{"compound": "Rb2SrPuBr8", "space_group": "No. 10", "method": "r2SCAN+rVV10", "computed direct band gap [eV]": 0.75, "computed E_g (with SOC) [eV]": 0.81}
{"compound": "Ba2Co2ClF7", "space_group": "No. 11", "method": "r2SCAN+U", "B/G": 2.27, "longitudinal elastic wave velocity (v_l) [km/s]": 4.56, "shear wave velocity [km/s]": 2.40, "mean sound speed [km/s]": 2.69, "Debye temperature T_D [K]": 318, "κ_ph,min [W/m-K]": 0.82}
{"compound": "LiBaBiSe3", "space_group": "No. 11", "method": "r2SCAN+rVV10", "Li–Se nearest-neighbor distance [Å]": 2.55, "Bi–Se nearest-neighbor distance [Å]": 2.91, "Ba–Se nearest-neighbor distance [Å]": 3.29}
{"compound": "CoAl3", "space_group": "No. 63", "method": "DFT (r2SCAN)", "logarithmic volume derivative of the magnetic moment": 3.98, "bulk modulus under hydrostatic loading [GPa]": 123}